Relaxed structures from a DFT study of Me-amd adsorbed on Ru(10-15) precovered with 11.8 O per nm²

They can include metastable forms and reference structures, such as a clean host or a free molecule. Learned potentials proposed many of the starting structures, and made any amorphous part.

A slab (C4H9N2O16Ru80), relaxed in rev-vdW-DF2 with the first 40 atoms held:
111
Lattice="12.5651 0 0 -1.1695 10.7792 0 0 0 25" pbc="T T F"
Ru 6.883 0.747 6
Ru 6.591 3.442 6
Ru 6.299 6.136 6
Ru 6.006 8.831 6
Ru 0.308 0.034 6.134
Ru 0.016 2.728 6.134
Ru -0.276 5.423 6.134
Ru -0.569 8.118 6.134
Ru 4.544 1.856 6.803
Ru 4.252 4.551 6.803
Ru 3.96 7.246 6.803
Ru 3.667 9.941 6.803
Ru 10.535 1.143 6.937
Ru 10.242 3.838 6.937
Ru 9.95 6.533 6.937
Ru 9.657 9.227 6.937
Ru 2.498 0.271 7.607
Ru 2.205 2.966 7.607
Ru 1.913 5.661 7.607
Ru 1.621 8.355 7.607
Ru 8.196 2.252 7.741
Ru 7.903 4.947 7.741
Ru 7.611 7.642 7.741
Ru 7.318 10.337 7.741
Ru 0.159 1.381 8.411
Ru -0.134 4.075 8.411
Ru -0.426 6.77 8.411
Ru -0.718 9.465 8.411
Ru 6.149 0.667 8.544
Ru 5.857 3.362 8.544
Ru 5.564 6.057 8.544
Ru 5.272 8.752 8.544
Ru 10.385 2.49 9.214
Ru 10.092 5.185 9.214
Ru 9.8 7.88 9.214
Ru 9.508 10.574 9.214
Ru 3.81 1.777 9.348
Ru 3.518 4.471 9.348
Ru 3.225 7.166 9.348
Ru 2.933 9.861 9.348
Ru 8.36 0.909 9.981
Ru 8.066 3.59 9.972
Ru 7.789 6.297 9.98
Ru 7.481 9 9.972
Ru 1.762 0.181 10.142
Ru 1.461 2.898 10.12
Ru 1.17 5.564 10.111
Ru 0.871 8.287 10.093
Ru 5.985 2.013 10.81
Ru 5.666 4.69 10.798
Ru 5.366 7.413 10.8
Ru 5.112 10.097 10.808
Ru 11.702 3.957 10.942
Ru 11.423 6.696 10.932
Ru 11.087 9.414 10.922
Ru 11.969 1.296 10.977
Ru 3.862 0.414 11.555
Ru 3.697 3.123 11.642
Ru 3.394 5.818 11.622
Ru 3.12 8.533 11.646
Ru 9.686 2.413 11.807
Ru 9.401 5.129 11.792
Ru 9.118 7.774 11.791
Ru 8.81 10.5 11.803
Ru 1.606 1.493 12.403
Ru 6.999 6.212 12.433
Ru 1.034 6.933 12.366
Ru 0.679 9.63 12.42
Ru 1.285 4.27 12.488
Ru 7.449 0.808 12.61
Ru 7.228 3.541 12.556
Ru 6.652 8.868 12.554
O 9.284 1.004 13.168
O 9.091 3.731 13.179
Ru 11.633 5.447 13.197
O 8.747 6.397 13.24
Ru 11.361 7.954 13.199
O 8.512 9.08 13.173
Ru 11.911 2.629 13.336
O 2.636 2.964 13.296
Ru 5.115 4.624 13.325
O 2.345 5.763 13.313
Ru 4.816 7.359 13.323
O 2.02 8.438 13.304
Ru 11.038 10.758 13.314
O 4.282 0.461 13.511
Ru 5.402 2.092 13.477
Ru 4.563 9.891 13.482
O 0.708 1.405 14.181
O 0.238 4.183 14.211
O -0.288 9.452 14.177
O 6.394 3.47 14.422
O 5.827 8.754 14.422
O 6.617 0.718 14.454
O 4.882 5.983 14.631
O 11.26 6.671 14.631
N 10.794 2.326 15.037
N 9.891 10.777 15.029
C 10.529 1.115 15.54
H 10.865 4.382 15.489
H 10.528 8.836 15.539
H 9.248 3.668 15.634
H 8.768 9.061 15.608
C 10.322 3.486 15.8
C 9.739 9.544 15.807
H 9.022 0.039 16.636
H 8.793 1.79 16.614
C 9.547 0.998 16.682
H 10.508 3.349 16.875
H 9.836 9.742 16.884
H 10.045 1.077 17.661

A slab (C4H9N2O16Ru80), relaxed in rev-vdW-DF2 with the first 40 atoms held:
111
Lattice="12.5651 0 0 -1.1695 10.7792 0 0 0 25" pbc="T T F"
Ru 6.883 0.747 6
Ru 6.591 3.442 6
Ru 6.299 6.136 6
Ru 6.006 8.831 6
Ru 0.308 0.034 6.134
Ru 0.016 2.728 6.134
Ru -0.276 5.423 6.134
Ru -0.569 8.118 6.134
Ru 4.544 1.856 6.803
Ru 4.252 4.551 6.803
Ru 3.96 7.246 6.803
Ru 3.667 9.941 6.803
Ru 10.535 1.143 6.937
Ru 10.242 3.838 6.937
Ru 9.95 6.533 6.937
Ru 9.657 9.227 6.937
Ru 2.498 0.271 7.607
Ru 2.205 2.966 7.607
Ru 1.913 5.661 7.607
Ru 1.621 8.355 7.607
Ru 8.196 2.252 7.741
Ru 7.903 4.947 7.741
Ru 7.611 7.642 7.741
Ru 7.318 10.337 7.741
Ru 0.159 1.381 8.411
Ru -0.134 4.075 8.411
Ru -0.426 6.77 8.411
Ru -0.718 9.465 8.411
Ru 6.149 0.667 8.544
Ru 5.857 3.362 8.544
Ru 5.564 6.057 8.544
Ru 5.272 8.752 8.544
Ru 10.385 2.49 9.214
Ru 10.092 5.185 9.214
Ru 9.8 7.88 9.214
Ru 9.508 10.574 9.214
Ru 3.81 1.777 9.348
Ru 3.518 4.471 9.348
Ru 3.225 7.166 9.348
Ru 2.933 9.861 9.348
Ru 8.358 0.916 9.972
Ru 8.068 3.604 9.982
Ru 7.774 6.284 9.972
Ru 7.497 8.992 9.98
Ru 1.748 0.204 10.093
Ru 1.469 2.876 10.141
Ru 1.168 5.594 10.119
Ru 0.877 8.258 10.112
Ru 5.99 2.014 10.808
Ru 5.693 4.706 10.811
Ru 5.374 7.385 10.798
Ru 5.074 10.107 10.799
Ru 11.962 1.327 10.92
Ru 11.408 6.653 10.939
Ru 11.131 9.392 10.934
Ru 11.679 3.991 10.973
Ru 3.998 0.449 11.645
Ru 3.569 3.108 11.555
Ru 3.403 5.817 11.641
Ru 3.101 8.512 11.621
Ru 9.686 2.418 11.806
Ru 9.394 5.107 11.811
Ru 9.11 7.823 11.794
Ru 8.828 10.47 11.793
Ru 1.554 1.547 12.423
Ru 1.316 4.188 12.399
Ru 6.707 8.906 12.432
Ru 0.744 9.628 12.366
Ru 0.992 6.965 12.49
Ru 7.525 0.783 12.553
Ru 7.163 3.504 12.614
Ru 6.933 6.234 12.556
O 9.381 0.998 13.171
O 8.998 3.701 13.178
O 8.79 6.423 13.18
Ru 11.345 8.143 13.201
O 8.457 9.093 13.242
Ru 11.073 10.649 13.205
O 2.897 0.355 13.304
Ru 11.915 2.672 13.306
Ru 11.621 5.325 13.328
O 2.343 5.658 13.296
Ru 4.822 7.319 13.324
O 2.054 8.458 13.314
Ru 4.523 10.053 13.323
Ru 5.439 1.808 13.481
O 3.987 3.155 13.512
Ru 5.109 4.786 13.475
O 0.584 1.369 14.181
O 0.414 4.099 14.175
O -0.056 6.876 14.215
O 6.7 0.669 14.421
O 6.097 6.165 14.421
O 6.322 3.413 14.454
O 4.592 8.677 14.632
O 10.995 9.367 14.637
N 10.802 2.701 15.04
H 10.655 0.605 15.068
N 10.553 5.025 15.054
H 9.949 7.037 15.092
C 10.485 3.838 15.671
C 10.63 1.444 15.767
C 10.092 6.206 15.785
H 9.648 1.408 16.261
H 9.117 6.019 16.258
H 11.432 1.292 16.51
H 10.826 6.522 16.546
H 8.898 3.636 17.115
C 9.992 3.775 17.098
H 10.449 2.941 17.636
H 10.226 4.696 17.638

A slab (C4H9N2O16Ru80), relaxed in rev-vdW-DF2 with the first 40 atoms held:
111
Lattice="12.5651 0 0 -1.1695 10.7792 0 0 0 25" pbc="T T F"
Ru 6.883 0.747 6
Ru 6.591 3.442 6
Ru 6.299 6.136 6
Ru 6.006 8.831 6
Ru 0.308 0.034 6.134
Ru 0.016 2.728 6.134
Ru -0.276 5.423 6.134
Ru -0.569 8.118 6.134
Ru 4.544 1.856 6.803
Ru 4.252 4.551 6.803
Ru 3.96 7.246 6.803
Ru 3.667 9.941 6.803
Ru 10.535 1.143 6.937
Ru 10.242 3.838 6.937
Ru 9.95 6.533 6.937
Ru 9.657 9.227 6.937
Ru 2.498 0.271 7.607
Ru 2.205 2.966 7.607
Ru 1.913 5.661 7.607
Ru 1.621 8.355 7.607
Ru 8.196 2.252 7.741
Ru 7.903 4.947 7.741
Ru 7.611 7.642 7.741
Ru 7.318 10.337 7.741
Ru 0.159 1.381 8.411
Ru -0.134 4.075 8.411
Ru -0.426 6.77 8.411
Ru -0.718 9.465 8.411
Ru 6.149 0.667 8.544
Ru 5.857 3.362 8.544
Ru 5.564 6.057 8.544
Ru 5.272 8.752 8.544
Ru 10.385 2.49 9.214
Ru 10.092 5.185 9.214
Ru 9.8 7.88 9.214
Ru 9.508 10.574 9.214
Ru 3.81 1.777 9.348
Ru 3.518 4.471 9.348
Ru 3.225 7.166 9.348
Ru 2.933 9.861 9.348
Ru 8.361 0.905 9.979
Ru 8.074 3.593 9.984
Ru 7.777 6.299 9.966
Ru 7.481 8.999 9.973
Ru 1.758 0.204 10.139
Ru 1.458 2.87 10.092
Ru 1.166 5.596 10.111
Ru 0.88 8.26 10.118
Ru 5.996 2.009 10.814
Ru 5.662 4.692 10.801
Ru 5.372 7.409 10.793
Ru 5.104 10.106 10.812
Ru 11.968 1.273 10.919
Ru 11.708 3.99 10.935
Ru 11.408 6.723 10.938
Ru 11.094 9.389 10.972
Ru 3.858 0.424 11.554
Ru 3.711 3.113 11.645
Ru 3.39 5.823 11.62
Ru 3.111 8.525 11.639
Ru 9.67 2.417 11.803
Ru 9.406 5.11 11.79
Ru 9.136 7.786 11.808
Ru 8.807 10.514 11.808
Ru 1.555 1.517 12.421
Ru 1.328 4.229 12.366
Ru 7.006 6.213 12.423
Ru 0.723 9.667 12.395
Ru 1.005 6.881 12.492
Ru 6.627 8.871 12.535
Ru 7.491 0.813 12.63
Ru 7.225 3.546 12.565
O 9.347 1.023 13.204
Ru 11.923 2.749 13.205
O 9.072 3.722 13.199
Ru 11.66 5.259 13.203
O 8.771 6.393 13.221
O 8.456 9.087 13.155
O 2.612 2.969 13.3
Ru 5.112 4.625 13.323
O 2.362 5.65 13.316
Ru 4.818 7.357 13.321
Ru 11.333 8.068 13.335
O 2.04 8.451 13.292
Ru 11.043 10.729 13.306
O 4.278 0.467 13.511
Ru 5.409 2.092 13.477
Ru 4.558 9.898 13.472
O 0.573 1.487 14.182
O -0.031 6.743 14.219
O -0.175 9.564 14.172
O 6.622 0.716 14.449
O 6.384 3.475 14.425
O 5.814 8.759 14.417
O 11.59 3.988 14.638
O 4.901 5.986 14.634
N 9.974 10.46 15.048
H 10.518 1.687 15.076
H 10.048 6.049 15.114
N 10.243 8.139 15.07
C 9.939 9.287 15.691
C 10.715 0.874 15.779
C 10.078 6.89 15.812
H 9.772 0.689 16.314
H 9.124 6.88 16.359
H 11.49 1.216 16.487
H 10.914 6.721 16.513
C 9.509 9.251 17.139
H 8.414 9.141 17.214
H 9.972 8.414 17.667
H 9.792 10.174 17.654

A slab (C4H9N2O16Ru80), relaxed in rev-vdW-DF2 with the first 40 atoms held:
111
Lattice="12.5651 0 0 -1.1695 10.7792 0 0 0 25" pbc="T T F"
Ru 6.883 0.747 6
Ru 6.591 3.442 6
Ru 6.299 6.136 6
Ru 6.006 8.831 6
Ru 0.308 0.034 6.134
Ru 0.016 2.728 6.134
Ru -0.276 5.423 6.134
Ru -0.569 8.118 6.134
Ru 4.544 1.856 6.803
Ru 4.252 4.551 6.803
Ru 3.96 7.246 6.803
Ru 3.667 9.941 6.803
Ru 10.535 1.143 6.937
Ru 10.242 3.838 6.937
Ru 9.95 6.533 6.937
Ru 9.657 9.227 6.937
Ru 2.498 0.271 7.607
Ru 2.205 2.966 7.607
Ru 1.913 5.661 7.607
Ru 1.621 8.355 7.607
Ru 8.196 2.252 7.741
Ru 7.903 4.947 7.741
Ru 7.611 7.642 7.741
Ru 7.318 10.337 7.741
Ru 0.159 1.381 8.411
Ru -0.134 4.075 8.411
Ru -0.426 6.77 8.411
Ru -0.718 9.465 8.411
Ru 6.149 0.667 8.544
Ru 5.857 3.362 8.544
Ru 5.564 6.057 8.544
Ru 5.272 8.752 8.544
Ru 10.385 2.49 9.214
Ru 10.092 5.185 9.214
Ru 9.8 7.88 9.214
Ru 9.508 10.574 9.214
Ru 3.81 1.777 9.348
Ru 3.518 4.471 9.348
Ru 3.225 7.166 9.348
Ru 2.933 9.861 9.348
Ru 8.353 0.909 9.991
Ru 8.075 3.601 9.967
Ru 7.782 6.293 10.005
Ru 7.488 8.995 9.969
Ru 1.762 0.179 10.123
Ru 1.497 2.903 10.147
Ru 1.172 5.563 10.097
Ru 0.874 8.293 10.101
Ru 5.968 2.014 10.798
Ru 5.685 4.709 10.8
Ru 5.37 7.401 10.81
Ru 5.081 10.092 10.803
Ru 11.69 3.965 10.92
Ru 11.419 6.69 10.933
Ru 11.115 9.421 10.94
Ru 11.976 1.301 10.975
Ru 3.957 0.436 11.613
Ru 3.387 5.807 11.609
Ru 3.131 8.524 11.638
Ru 3.654 3.131 11.71
Ru 9.704 2.422 11.803
Ru 9.396 5.13 11.799
Ru 9.114 7.798 11.792
Ru 8.84 10.492 11.803
Ru 1.595 1.582 12.404
Ru 1.265 4.216 12.42
Ru 1.035 6.945 12.361
Ru 7.522 0.813 12.467
Ru 6.965 6.217 12.478
Ru 0.716 9.571 12.492
Ru 7.222 3.514 12.565
Ru 6.615 8.897 12.555
O 9.274 1.007 13.176
O 9.088 3.727 13.186
Ru 11.632 5.451 13.203
O 8.726 6.406 13.23
Ru 11.357 7.956 13.194
O 8.497 9.091 13.181
O 2.909 0.347 13.27
Ru 5.368 2.04 13.336
Ru 11.919 2.643 13.317
Ru 5.1 4.563 13.338
O 2.303 5.693 13.266
Ru 4.824 7.369 13.345
O 2.087 8.358 13.34
Ru 4.539 10.007 13.346
Ru 11.038 10.767 13.341
O 3.658 3.134 13.747
O 0.697 1.476 14.186
O 0.28 4.186 14.178
O -0.328 9.436 14.214
O 6.413 3.424 14.44
O 5.773 8.805 14.443
O 5.498 0.591 14.631
O 4.882 5.995 14.633
O 11.268 6.678 14.631
N 11.045 0.043 15.034
N 10.812 2.376 15.036
C 10.533 1.17 15.545
H 10.37 8.821 15.472
H 9.357 3.815 15.623
H 11.031 4.403 15.556
H 8.644 9.189 15.635
C 10.407 3.546 15.821
C 9.66 9.586 15.793
H 8.988 0.136 16.628
C 9.554 1.072 16.691
H 8.837 1.899 16.652
H 10.545 3.367 16.896
H 9.824 9.754 16.868
H 10.061 1.099 17.668

A slab (O16Ru80), relaxed in rev-vdW-DF2 with the first 40 atoms held:
96
Lattice="12.5651 0 0 -1.1695 10.7792 0 0 0 25" pbc="T T F"
Ru 6.883 0.747 6
Ru 6.591 3.442 6
Ru 6.299 6.136 6
Ru 6.006 8.831 6
Ru 0.308 0.034 6.134
Ru 0.016 2.728 6.134
Ru -0.276 5.423 6.134
Ru -0.569 8.118 6.134
Ru 4.544 1.856 6.803
Ru 4.252 4.551 6.803
Ru 3.96 7.246 6.803
Ru 3.667 9.941 6.803
Ru 10.535 1.143 6.937
Ru 10.242 3.838 6.937
Ru 9.95 6.533 6.937
Ru 9.657 9.227 6.937
Ru 2.498 0.271 7.607
Ru 2.205 2.966 7.607
Ru 1.913 5.661 7.607
Ru 1.621 8.355 7.607
Ru 8.196 2.252 7.741
Ru 7.903 4.947 7.741
Ru 7.611 7.642 7.741
Ru 7.318 10.337 7.741
Ru 0.159 1.381 8.411
Ru -0.134 4.075 8.411
Ru -0.426 6.77 8.411
Ru -0.718 9.465 8.411
Ru 6.149 0.667 8.544
Ru 5.857 3.362 8.544
Ru 5.564 6.057 8.544
Ru 5.272 8.752 8.544
Ru 10.385 2.49 9.214
Ru 10.092 5.185 9.214
Ru 9.8 7.88 9.214
Ru 9.508 10.574 9.214
Ru 3.81 1.777 9.348
Ru 3.518 4.471 9.348
Ru 3.225 7.166 9.348
Ru 2.933 9.861 9.348
Ru 8.356 0.904 9.977
Ru 8.072 3.591 9.985
Ru 7.769 6.296 9.97
Ru 7.478 9.001 9.977
Ru 1.456 2.869 10.095
Ru 1.163 5.598 10.117
Ru 0.882 8.261 10.127
Ru 1.756 0.205 10.153
Ru 5.997 2.004 10.821
Ru 5.664 4.696 10.806
Ru 5.378 7.413 10.804
Ru 5.111 10.101 10.827
Ru 11.96 1.291 10.889
Ru 11.707 3.99 10.945
Ru 11.397 6.697 10.91
Ru 11.084 9.386 10.917
Ru 3.852 0.421 11.561
Ru 3.706 3.112 11.647
Ru 3.386 5.825 11.621
Ru 3.111 8.523 11.65
Ru 9.669 2.409 11.807
Ru 9.408 5.112 11.793
Ru 9.128 7.787 11.794
Ru 8.805 10.509 11.802
Ru 1.534 1.526 12.444
Ru 1.32 4.222 12.375
Ru 7.021 6.215 12.434
Ru 0.687 9.663 12.425
Ru 0.983 6.871 12.528
Ru 7.518 0.813 12.649
Ru 7.224 3.544 12.567
Ru 6.667 8.873 12.571
O 9.396 1.017 13.229
Ru 11.898 2.734 13.23
O 9.072 3.721 13.193
Ru 11.63 5.263 13.231
O 8.807 6.404 13.233
Ru 11.324 8.026 13.205
O 8.541 9.094 13.198
Ru 11.026 10.749 13.178
O 2.606 2.958 13.302
Ru 5.113 4.624 13.325
O 2.35 5.66 13.312
Ru 4.826 7.362 13.326
O 2.017 8.47 13.294
O 4.28 0.461 13.513
Ru 5.411 2.088 13.477
Ru 4.567 9.9 13.472
O 0.511 1.431 14.2
O -0.113 6.776 14.248
O -0.373 9.515 14.186
O 6.628 0.718 14.444
O 6.381 3.473 14.424
O 5.819 8.762 14.42
O 11.604 3.977 14.645
O 4.891 5.988 14.628
